First-principles data

Calculations on GdGaO3 (Cmcm, orthorhombic) with DFT (PBEsol) yield a calculated energy band gap of 3.08 eV.